First-principles data

Calculations on a Mg2CuInS4(100) slab in I-42m (8.4 Å thick film) with HSE06 yield an electron affinity of 3.5 eV. Calculations on a sheet of HfZr4Se10 in C2/m (2-layer) with optB88-vdW yield an electron affinity of 5.4 eV. Calculations on a sheet of Hf2ZrS4Te2 in C2/m (2-layer) with rev-vdW-DF2 yield an electron affinity of 5.1 eV. With GAM, we obtain for a sheet of In4Te3S (remark: doubtful) an electron affinity of 4.2 eV. Calculations on the (110) surface of Sr2RuH6 in Fm-3m (5.3 Å film) with LDA yield an electron affinity of 1.3 eV. With HISS, we obtain for a MgAl2GeO6(010) slab in C2/c (10.2 Å thick film) an electron affinity of 2.9 eV. Calculations on a Cs2ScAgF6(110) slab in Fm-3m (6.3 Å thick film) with PBEsol yield an electron affinity of 3.2 eV. Calculations on the (11-20) surface of ZnHfN2 in R-3m (8.3 Å film) with vdW-DF3-opt1 yield an electron affinity of 3.1 eV. Calculations on a (101) film of CdO (about 10 Å thick) with HISS yield an electron affinity of 4.3 eV. Calculations on a ZrS2(100) slab in P21/m (9.6 Å thick film) with optB88-vdW yield an electron affinity of 5.2 eV. With r2SCAN+D4+SOC, we obtain for a BaPo(110) slab in Fm-3m (10.0 Å thick film) an electron affinity of 2.3 eV. With rVV10, we obtain for a sheet of NaTaBr6 in C2/m (1 layer) an electron affinity of 5.1 eV. Calculations on a BiNbO4(110) slab in Cmc21 (3.8 Å thick film) with MS2 yield an electron affinity of 3.9 eV. Calculations on a sheet of Sn3Ge2S2Se8 in Cm (2-layer) with HSE06+D3 (remark: doubtful) yield an electron affinity of 5.4 eV. With HSE06+D3(BJ), we obtain for a sheet of ZrW2O8 in P-3m1 (2-layer) an electron affinity of 5.2 eV. Calculations on a sheet of AlCl3 with HISS yield an electron affinity of 1.5 eV. With HSE06+D3(BJ), we obtain for a sheet of Sb2Te5 in C2/m (3-layer) (remark: doubtful: the result may have an error that comes from the set-up or the analysis) an electron affinity of 4.3 eV. Calculations on a GaAl3AsSb3(11-20) slab in P3m1 (6.4 Å thick film) with PBEsol yield an electron affinity of 4.6 eV. With HISS, we obtain for a sheet of MnPdO4 in C2/m (2-layer) (remark: not the ground state) an electron affinity of 6.3 eV. Calculations on a sheet of LaOAt in P4/nmm (2-layer) with LAK yield an electron affinity of 2.5 eV. With HSEsol, we obtain for a M-GdTaO4(110) slab (9.6 Å thick film) an electron affinity of 1.0 eV. With r²SCAN, we obtain for a CdGaSbSe(11-20) slab in R3m (15.1 Å thick film) an electron affinity of 4.0 eV. With r²SCAN, we obtain for a MnCO3(001) slab in P2/c (11.6 Å thick film) (remark: not the ground state) an electron affinity of 2.6 eV. With LDA, we obtain for a CdHgS2(100) slab in Pna21 (3.6 Å thick film) an electron affinity of 4.3 eV. With HSE06, we obtain for an In3AlAs2Sb2(11-20) slab in P3m1 (8.8 Å thick film) an electron affinity of 3.6 eV. With HSE06, we obtain for a Ga5N2PAs2(11-20) slab in R3m (7.3 Å thick film) an electron affinity of 3.9 eV. With HSE03, we obtain for a K2AgAuS2(100) slab in C2/m (12.1 Å thick film) an electron affinity of 1.7 eV. Calculations on a sheet of Y2GeCl2 in R-3m (2 layers) with rVV10 yield an electron affinity of 4.3 eV. Calculations on an AgGaTe2(100) slab in P21/c (7.6 Å thick film) with r²SCAN yield an electron affinity of 3.6 eV. With rSCAN, we obtain for a SrMg2As2(10-11) slab in P-3m1 (10.1 Å thick film) an electron affinity of 2.2 eV. Calculations on a sheet of Sn2O3 in C2/m (2-layer) with HISS yield an electron affinity of 3.0 eV. Calculations on a wolframite-type GaTaO4(010) slab (16.7 Å thick film) with r²SCAN yield an electron affinity of 4.1 eV.